ZnIn2 (101) (space group I4/mcm) (8.4 Å thick film) was studied in MACE-MPA-0 (machine-learned potential), where its surface energy equals 0.43 J/m².
Within GGA-PBEsol, FeCo2Pd5 (space group Pm) is found to have a volume of 13.3 Å³ per atom.
Within r²SCAN, cubic indium(III) nitride (110) (3.5 Å thick film) is found to have a surface energy of 1.29 J/m².
HfTiCo3GeSi3 (space group Pm) was studied in MACE-MPA-0 (machine-learned potential) (remark: doubtful: it relaxed to a cell whose proportions differ from the given one's by over 8%), where its shear modulus (Hill average) equals 46.25 GPa, its Young's modulus (Hill average) equals 126.7 GPa, its highest zone-centre vibration of the computed cell equals 364.4 cm⁻¹, its energy of mixing from Ti2Co3GeSi3 and Hf2Co3GeSi3 in the Amm2 structure equals 2.899 meV/atom, its Poisson's ratio (Hill average) equals 0.369 and its longitudinal speed of sound in a polycrystal equals 5.424 km/s.
An Ag-on-Zn substitution in B2 AuZn (space group Pm-3m) (1-in-16 replacement) was studied in GGA-PBE, where its density of states within about 0.4 eV of the Fermi level equals 0.247 states/eV per atom.
CoCu (space group P-6m2) was studied in MEAM (force field) (remark: without LO-TO splitting), where its top optical phonon equals 230 cm⁻¹.
The (100) surface of SrCuZnGe2 (space group I-4m2) (6.3 Å film) was studied in LDA, where its theoretical band gap equals 0.00 eV.
Within HSE06@PBE, a (111) film of CaCl2 (about 8 Å thick, with I for the outermost Cl) is found to have a theoretical band gap of 5.59 eV.
In2Ga2PAs3 (11-20) (space group R3m) (8.2 Å thick film) was studied in r²SCAN, where its electron affinity equals 3.86 eV.
Al3PAsSb (space group P3m1) was studied in GGA-PBE, where its volume equals 24.7 Å³ per atom.
KFe2S3 (110) (space group Cmcm) (6.7 Å thick film) was studied in LDA (remark: doubtful: it includes the strain energy of another functional's geometry), where its surface energy equals 0.27 J/m².
Within LDA, the (11-20) surface of TiP-type ZrAs (space group P63/mmc) (5.7 Å film) is found to have a work function of 4.29 eV.